Computed values

Hf4Nb2Ga3C3 (C2/c)
functional: r²SCAN
mean Bader charge (Hf): 1.67 e
mean Bader charge (Nb): 1.27 e
mean Bader charge (Ga): -0.97 e
mean Bader charge (C): -2.11 e

Rb2Cr2O(AsO4)2 (Pnma)
functional: r²SCAN+U
mean Bader charge (Rb): 0.89 e
mean Bader charge (Cr): 1.91 e
mean Bader charge (As): 2.80 e
mean Bader charge (O): -1.24 e

K₂TiI₂Br₄ (C2/m, No. 12)
functional: r²SCAN+rVV10
mean Bader charge (K): 0.86 e
mean Bader charge (Ti): 1.89 e
mean Bader charge (I): -0.56 e
mean Bader charge (Br): -0.62 e

magnesium cobalt boride Mg₂CoB₆ (Pbam, No. 55)
functional: r²SCAN
mean Bader charge (Mg): 1.70 e
mean Bader charge (Co): 0.26 e
mean Bader charge (B): -0.61 e